Simulation summary

Calculations on GaNbNi<sub>6</sub> (P4/mmm, tetragonal) with MACE-MPA-0 (machine-learned potential) yield a lowest optical phonon at the zone centre (negative if imaginary) of 137.7 cm⁻¹.
Calculations on Ni<sub>6</sub>Si<sub>4</sub>Ti (P-6m2, hexagonal) with DFT-PBEsol yield a density of states within about 0.4 eV of the Fermi level of 0.533 states/eV per atom, a shear modulus (Hill average) of 80.28 GPa, a Young's modulus (Hill average) of 213.0 GPa, an elastic constant C11 of 298.0 GPa, an elastic constant C12 of 165.6 GPa and an elastic constant C13 of 152.4 GPa.
With DFT-r2SCAN, we obtain for Sr3BAsO3 (P63/mmc) a formation energy of -2.63 eV per atom.
With DFT-PBEsol, we obtain for Be<sub>2</sub>HgS<sub>2</sub>Te (P3m1, trigonal) a density of states within about 0.4 eV of the Fermi level of 0.256 states/eV per atom.
Calculations on Al<sub>3</sub>Ru (Pmmn, orthorhombic) with rSCAN yield a calculated band gap of 0.00 eV.
Calculations on ordered Hg<sub>0.75</sub>Cd<sub>0.25</sub>Se (R3m, rhombohedral) with PET-OMat-S (machine-learned potential) yield a formation energy of -0.30 eV per atom.
With PET-OMAD-S (machine-learned potential), we obtain for ZrRhAl5 (P4/mmm) an elastic constant C44 of 68.58 GPa, a Poisson's ratio (Hill average) of 0.247, a longitudinal speed of sound in a polycrystal of 6.504 km/s, a transverse speed of sound in a polycrystal of 3.768 km/s and an elastic Debye temperature of 487.7 K.
Calculations on HgSeSnTe (Pmc2<sub>1</sub>, orthorhombic) with r2SCAN+rVV10 yield a bulk modulus of 32 GPa.
With DFT-HSE06, we obtain for Ba<sub>3</sub>Se<sub>5</sub>Ti (I4/mcm, tetragonal) a calculated smallest direct gap of 1.787 eV.
Calculations on Fe<sub>3</sub>NiTi<sub>8</sub> (P422, tetragonal) with PET-OMat-S (machine-learned potential) yield a bulk modulus of 132 GPa.
With DFT-r2SCAN, we obtain for Pb2SeTe (R3m) (remark: without LO-TO splitting) a highest zone-center phonon frequency of 161 cm⁻¹.
Calculations on MnOZr<sub>3</sub> (Pm-3m, cubic) with DFT-HSE06 yield a volume of 17.6 Å³ per atom.